DFT results

Crystal	Symmetry	Case	Theory	Remark	⁴³Ca hyperfine tensor eigenvalue of smallest absolute value [MHz]	Principal ⁴³Ca hyperfine coupling of middle magnitude [MHz]	⁴³Ca hyperfine tensor eigenvalue of largest absolute value [MHz]
beta-gallium oxide	-	Ga-site Ca complexed with Ga-site Ge, charge +1, spin 1/2, on the Ga site with 4 O at a mean 1.84 Å and the Ga site with 6 O at a mean 2.00 Å, about C1 symmetry, nucleus: Ca with 6 O at 2.18 to 2.31 Å, part of the defect, 2.31 Å from the atom with the most spin	HSE06 hybrid DFT	the isotropic part lacks core polarization	1.53	2.61	2.67
α-Al2O3	R-3c	Ca on Al's site next to Ga on Al's site, charge 0, spin 1/2, about C1 symmetry, nucleus: Ca with 6 O at 2.08 to 2.32 Å, part of the defect, 4.13 Å from the atom with the most spin	HSE06 hybrid DFT	the isotropic part lacks core polarization	-5.69	-5.71	-14.6